{"compound": "As2HgSn", "space_group": "Cm", "method": "SevenNet-0 (machine-learned potential)", "energy relative to the I-42d ordering [meV per atom]": 13.74}
{"compound": "lithium gallium sulfide (LiGaS2)", "space_group": "Pmn2_1", "method": "DFT (r2SCAN)", "energy relative to the I-42d ordering [meV per atom]": 98.03}
{"compound": "InAlBi2", "space_group": "Amm2", "method": "DFT (PBEsol)", "energy relative to the I-42d ordering [meV per atom]": 7.405}
{"compound": "ZnSnAs2", "space_group": "Amm2", "method": "DFT (LDA)", "remark": "doubtful: it includes the strain energy of another functional's geometry", "energy relative to the I-42d ordering [meV per atom]": 43.27}
{"compound": "Ga2SeSi", "space_group": "Aem2", "method": "hybrid DFT (HSE06)", "remark": "doubtful: it includes the strain energy of another functional's geometry", "energy relative to the I-42d ordering [meV per atom]": 25.76}